DFT results

According to r²SCAN+rVV10, a free-standing (101) film of 4 cation layers cut from polar orthorhombic (Pca21) ZrO2 (polar axis c, bare) (remark: not checked against measurements) has an energy of the parent bulk crystal relative to the bulk monoclinic (P21/c) phase of 34.8 meV per cation and a vacuum level (VL) offset of the +P face with respect to the −P face of -0.98 eV.
According to HSE06 on r²SCAN+rVV10 geometries, a freestanding (100)-oriented nonpolar Pbcn HfO2 thin film with a thickness of 2 cation layers (indexed with a = 4.9 Å, b = 5.7 Å, c = 5.2 Å, no adsorbates) (remark: not checked against measurements) has an energy of the parent bulk crystal relative to the bulk monoclinic (P21/c) phase of 65.5 meV per cation.
According to one-shot HSE06 on r²SCAN+rVV10 orbitals and geometries, a slab model of the tetragonal Hf0.5Zr0.5O2 (112) surface (P42/nmc, free-standing, 8 cation layers) (indexed with a = 3.6 Å, b = 3.6 Å, c = 5.2 Å, alternating Hf/Zr layers, coverage of 3 NH3 per 37 Å² surface cell on each side) (remark: not checked against measurements) has an energy of the parent bulk crystal relative to the bulk monoclinic (P21/c) phase of 125.9 meV per cation.